Calculated properties

1. Sr<sub>2</sub>NbMoO<sub>6</sub> (space group C2/m): r2SCAN+U energy above the hull (EAH) 0.0 meV per atom, mass per unit volume 5.82 g/cc
2. AgCrTe2 (space group R3m): r2SCAN+rVV10 phonon free energy at 50 K 22 meV per atom, phonon free energy at 100 K 15 meV per atom, phonon free energy at 200 K -13 meV per atom, phonon free energy at 298 K -51 meV per atom, phonon free energy at 600 K -214 meV per atom, phonon free energy at 1000 K -490 meV per atom